Computed values

Calculations on a 2D form of MoSeTe in #31 (1L) with r²SCAN+D3(BJ) (remark: doubtful) yield an IP of 5.1 eV.
With HSE03, we obtain for the (100) surface of TiWO5 in Pmn21 (7.6 Å film) an IP of 7.9 eV.
With PBE0@PBE, we obtain for GaLiS₂ (112̄0) in #156 (d_slab = 11.4 Å) an IP of 7.0 eV.
Experiment gives SiO2 (amorphous) an ionisation energy of 9.4 eV. Calculations on cristobalite SiO₂ (100) in #92 (d_slab = 7.6 Å) with DFT (r2SCAN) yield an IP of 8.3 eV.